Simulation summary

Formula	Space group	System	Method	Result
cubic MgO4Ti2	-	Ni_Ti, dopant: Ni, 12.5%	LDA	DOS near EF (about ±0.4 eV) 0.615 states/eV per atom; spin polarization near EF -12.40 %; total spin moment ms of the cell 1.487 Bohr magnetons; maximum atom-resolved spin moment 1.280 Bohr magnetons
Nb12Al3Sn	Pmmm	neutral Nb vacancy (site 3 of 5), 32-atom cell	OFR2	DOS near EF (about ±0.4 eV) 1.125 states/eV per atom
AlCrFeW	F-43m	-	OFR2	DOS near EF (about ±0.4 eV) 0.825 states/eV per atom; spin polarization near EF -64.19 %; maximum atom-resolved spin moment 0.796 Bohr magnetons
Al2BaMgZn2	P-3m1	Zn_i^{0}, supercell size: 24 atoms	r2SCAN+D3(BJ)+SOC	DOS near EF (about ±0.4 eV) 0.412 states/eV per atom